Calculated properties

Within r²SCAN, a (001)-oriented VSnS₄ surface [P2₁/c, #14] (9.3 Å thick) (remark: doubtful) is found to have an E_vac − E_CBM of 5.0 eV.
Within PBEsol, a (010)-oriented Ga₄NP₂As surface [Cm, #8] (5.6 Å thick) is found to have an E_vac − E_CBM of 4.8 eV.
Within HSE12s+SOC, the (010) surface of La3ScO6 [Amm2] (14.0 Å film) is found to have an E_vac − E_CBM of 1.6 eV.
a (112̄0)-oriented Ca₂AsI surface [R3̄m, #166] (10.8 Å thick) was studied in TASK, where its E_vac − E_CBM equals 1.3 eV.
Within HSE06, a (001)-oriented NaMoF₆ surface [Fm3̄m, #225] (4.2 Å thick) is found to have an E_vac − E_CBM of 4.9 eV.
The (001) surface of Na3Ca2BiO6 [Fddd] (5.0 Å film) was studied in PBEsol, where its E_vac − E_CBM equals 2.4 eV.
The (11-20) surface of Cd2ZnSe3 [P3m1] (4.2 Å film) was studied in r²SCAN, where its E_vac − E_CBM equals 3.6 eV.
a (001)-oriented BaAg₄As₂ surface [P4₂/mnm, #136] (4.3 Å thick) was studied in HISS, where its E_vac − E_CBM equals 1.7 eV.
a (100)-oriented MgSnFeF₆ surface [C2, #5] (5.3 Å thick) was studied in PBEsol, where its E_vac − E_CBM equals 3.7 eV.
Within HSE06, a (010)-oriented Cd₃SSe₂ surface [Cc, #9] (19.1 Å thick) is found to have an E_vac − E_CBM of 4.4 eV.
A two-dimensional structure of ordered GaSe₀.₇₅S₀.₂₅ [Cm, #8] (2-layer slab) was studied in r²SCAN (remark: doubtful), where its E_vac − E_CBM equals 3.8 eV.
Within r²SCAN, a (010)-oriented Y₂CrMnO₆ surface [P2₁/c, #14] (5.6 Å thick) (remark: not the ground state) is found to have an E_vac − E_CBM of 3.5 eV.
a (010)-oriented AgZnGaS₃ surface [Cm, #8] (5.7 Å thick) was studied in r²SCAN, where its E_vac − E_CBM equals 3.9 eV.
a (100)-oriented ordered Si₀.₅Ge₀.₂₅Sn₀.₂₅ surface [Fmm2, #42] (12.1 Å slab, dangling bonds saturated with H) was studied in PBEsol, where its E_vac − E_CBM equals 3.9 eV.
Within PBEsol, the (110) surface of Bi2Ti2O7 [C2/m] (5.6 Å film) is found to have an E_vac − E_CBM of 4.4 eV.
a (001)-oriented Sc₂InN₃ surface [Cmcm, #63] (4.5 Å thick) was studied in PBEsol, where its E_vac − E_CBM equals 2.6 eV.
Within HSE06, the (010) surface of Mg2SSe [Pmmn] (21.3 Å film) is found to have an E_vac − E_CBM of 2.7 eV.
Within r2SCAN+SOC, a (001)-oriented PbS₂ surface [Pa3̄, #205] (10.3 Å thick) is found to have an E_vac − E_CBM of 3.5 eV.
Within TM, a (010)-oriented Rh2O3(II)-type Ga₂O₃ surface (7.5 Å thick) is found to have an E_vac − E_CBM of 5.4 eV. Experimentally, Ga2O3 (β) has an electron affinity of 4 eV (bulk).
a (010)-oriented ordered MgS₀.₂Se₀.₈ surface [Immm, #71] (5.4 Å thick) was studied in rVV10, where its E_vac − E_CBM equals 3.3 eV.
Within PBEsol, the (010) surface of In4GaAs3Sb2 [Cm] (4.4 Å film) is found to have an E_vac − E_CBM of 3.7 eV.
Within PBEsol, a (101̄1)-oriented ZnBi₂O₆ surface [P3̄1m, #162] (9.7 Å thick) is found to have an E_vac − E_CBM of 7.2 eV.
Within HSE06, a (010)-oriented LiSeAsS surface [Cm, #8] (13.2 Å thick) is found to have an E_vac − E_CBM of 4.4 eV.
The (110) surface of Bi3Te2Se2 [C2/m] (8.3 Å film) was studied in TASK, where its E_vac − E_CBM equals 3.9 eV.
Within optPBE-vdW, the (100) surface of Pb3S2Se [Immm] (10.5 Å film) is found to have an E_vac − E_CBM of 4.5 eV.
a (100)-oriented AcHO₂ surface [P2₁, #4] (17.0 Å thick) was studied in HISS, where its E_vac − E_CBM equals 0.9 eV.
Within vdW-DF3-opt1, a two-dimensional structure of In₂Ga₄Te₃S₃ [Cm, #8] (1-layer-thick film) (remark: doubtful) is found to have an E_vac − E_CBM of 4.4 eV.
a (0001)-oriented NiSe surface [P6₃/m, #176] (3.7 Å thick) was studied in r²SCAN, where its E_vac − E_CBM equals 5.0 eV.
Within PBEsol, a sheet of MoSTe is found to have an E_vac − E_CBM of 4.0 eV.
A two-dimensional structure of GeSb₂SeTe₃ [Pm, #6] (1-layer-thick film) was studied in LDA (remark: doubtful), where its E_vac − E_CBM equals 5.2 eV.
Within HSE06, a (112̄0)-oriented MgCd₃SeTe₃ surface [P3m1, #156] (6.8 Å thick) is found to have an E_vac − E_CBM of 3.4 eV.
Within LDA, the (110) surface of GeTe2 [I-42d] (8.3 Å film) is found to have an E_vac − E_CBM of 4.4 eV.